Simulation summary

Task: estimate the DFT-PBE result for LiCaZr2Pt12 (I4/mmm).
Answer: density 16.42 g/cm³, mean distance to the nearest neighbour 2.815 Å, lattice constant a 5.718 Å, lattice constant c 15.90 Å, mean distance from Ca to its 12 nearest neighbours 2.867 Å and mean distance from Li to its 12 nearest neighbours 2.827 Å

Task: estimate the DFT-PBE result for the (0 0 1) face of alpha-MnS (No. 225) (slab thickness = 10.2 Å) (remark: not the ground state).
Answer: work function 4.21 eV

Task: estimate the DFT-PBE result for a V_In[0] center in Ag6InSn (No. 123) (supercell of 32 atoms).
Answer: mean outward shift of the defect site's first shell of neighbours -0.045 Å and largest shift of a host atom 0.139 Å

Q: What does DFT-PBE give for a (001) slab of MoPt (film thickness ca. 10 Å, Miller–Bravais indices {10-10} in the underlying hexagonal lattice)?
A: The density of states within about 0.2 eV of the Fermi level is 0.923 states/eV per atom.

Q: What does DFT-PBEsol give for an ultrathin sheet of SiSSe?
A: The mean electron mass is 0.24 m_e.

Q: What does vdW-DF-cx give for the (001) surface of MoSi2-type Au2Al (I4/mmm) (4.4 Å film)?
A: The calculated band gap is 0.00 eV.
As measured, bulk Au2Al (phase not stated) has a band gap of 0 eV (metallic, no gap).

Task: estimate the optB88-vdW result for a (11-20) slab of ScBC (slab thickness of about 7 Å).
Answer: work function 3.78 eV

Task: estimate the rSCAN result for a N_O center in SrCu2O2 (No. 141) (25% N substitution).
Answer: net spin moment of the cell 1 μB and largest spin moment on one atom 0.173 μB

Q: What does SCAN give for Mg6As2BiSb (No. 42) (remark: doubtful)?
A: The hole mass (harmonic mean over directions) is 0.390 m_e.

Q: What does PBEsol+D3 give for the (0 0 1) face of CdSe2O5 (No. 15) (slab thickness = 13.1 Å)?
A: The ionization energy is 6.56 eV.

Q: What does DFT-PBEsol give for the (0 1 0) face of FeNiB2 (No. 31) (slab thickness = 5.1 Å) (remark: doubtful)?
A: The density of states within about 0.2 eV of the Fermi level is 0.804 states/eV per atom.

Q: What does DFT-PBEsol give for Fe3Ni2 (C2/m)?
A: The shortest distance between two atoms is 2.397 Å.